formula	symmetry	case	method	remark	result
hexagonal Ge2 In3 Mg3 Pt1	P-62m, hexagonal	-	DFT-r2SCAN	-	field gradient Vzz (Pt) 12.8 ×10²¹ V/m²; field gradient's asymmetry (Pt) 0.00
Te0.49S0.38Sb0.13 glass	-	-	r²SCAN with HSE06's shift	-	theoretical Tauc gap 0.884 eV; refractive index at 1550 nm 3.527
trigonal As4 Au2 Ca3 Zn2	P-3m1, trigonal	-	DFT-r2SCAN	-	field gradient Vzz (Au) 45.9 ×10²¹ V/m²; field gradient's asymmetry (Au) 0.00; quadrupole coupling size (Au) 608 MHz; highest NQR line (Au) 304 MHz
C14 HfAl2	P6_3/mmc, hexagonal	valence-band holes	r²SCAN + SOC	The undoped crystal's own electrons and holes change the coefficient by 10 μV/K or more up to 10²¹ per cm³ at 300 K, up to 10²¹ at 600 K and up to 10²¹ at 900 K, and the second set's often at heavier doping and lower temperature too. Those values, of which some even have their sign reversed, hang on the overlap, and on giving electrons and holes the same relaxation time. HSE06 gives these bands no gap	highest power factor over relaxation time (900 K) 4.0 ×10¹⁰ W/(m K² s)
Ba5Ge2As	I4/mcm	-	DFT-r2SCAN	-	electrons per atom (filled shells, As 4s) 1.8; band centre from the valence band top (filled shells, As 4s) -9.98 eV; electrons per atom (filled shells, As 4p) 4.9; band centre from the valence band top (filled shells, As 4p) -2.02 eV
anti-Ruddlesden-Popper Ca4Sb2O	-	-	HSE06 + SOC	-	undoped Seebeck coefficient (a, 600 K) -375 μV/K; undoped Seebeck coefficient (c, 600 K) 476 μV/K
monoclinic Fe2 Mo1 Pt8	C2/m, monoclinic	-	r²SCAN + SOC	-	orbital moments (spins along b, Mo) -0.048 μB; orbital moments (spins along b, Fe) 0.072 μB; orbital moments (spins along [−0.64 0 1], Mo) -0.048 μB; orbital moments (spins along [−0.64 0 1], Fe) 0.063 μB
Fr2Fe2Cl7	Cm	-	r²SCAN+U+rVV10	-	sizes of spin moments (with spin-orbit coupling, Cl) 0.11 μB
Pd12Au6Sb	R-3	197Au Mössbauer spectrum	DFT-r2SCAN	-	quadrupole splitting (Au) -0.10 mm/s; field gradient Vzz (Au) -0.90 ×10²¹ V/m²; field gradient's asymmetry (Au) 0.47
film of cubic GaN(110) on Cu3VSe4(110)	-	-	r²SCAN+rVV10	-	work of separation 0.90 J/m²; interface dipole -0.66 eV
tetragonal Al9 Ca1 Ir2	I4_1/amd, tetragonal	-	DFT-r2SCAN	-	quadrupole coupling size (Ir) 247 MHz; highest NQR line (Ir) 132 MHz
tetragonal Co4 Ge2 Sc1	P4_2/mnm, tetragonal	-	r²SCAN + SOC	-	magnetic anisotropy constant 1.56 MJ/m³; magnetic anisotropy energy 0.23 meV per magnetic atom; magnetic anisotropy field 5.0 T; magnetic hardness parameter 1.79; bound on the energy product 122 kJ/m³
Ag3BiCd2O6	C2/m	neutral Bi vacancy, Bi-rich	DFT-r2SCAN	ends as Ag on Bi's site beside a vacancy of Ag	formation energy 6.14 eV
monoclinic Al1 Ga2 O6 Sc1	C2/c, monoclinic	-	DFT-r2SCAN	-	hole polaron mass 8.5 m_e
orthorhombic Fe1 Ti1 Zr1	Imma, orthorhombic	-	r²SCAN + SOC	-	magnetic anisotropy constant 0.024 MJ/m³; magnetic anisotropy energy 0.0077 meV per magnetic atom
monoclinic Au1 Mg2 Zn6	C2/m, monoclinic	-	DFT-r2SCAN	-	quadrupole coupling size (Au) 311 MHz; highest NQR line (Au) 157 MHz